Computed values

crystal  case  functional  remark  q_Si (IAO, ground state) [e]
Si₄O₅N₂ film on the Si(001) substrate  Si atom (bonded to 4 Si at 2.32 to 2.38 Å; 2.2 Å into the Si from the interface) in a stack  DFT-HSE06  one small model of the interface  -0.10